## ZrO2 in the monoclinic P21/c phase, clamped to the polar phase's (111) plane at +1% biaxial strain, in its own lowest orientation
HSE06 on r²SCAN+rVV10 geometries results
remark: not checked against measurements
HOMO energy relative to the polar Pca2_1 film, anion-aligned: -0.23 eV
CBM relative to the polar Pca21 film's CBM, anion-aligned: -0.18 eV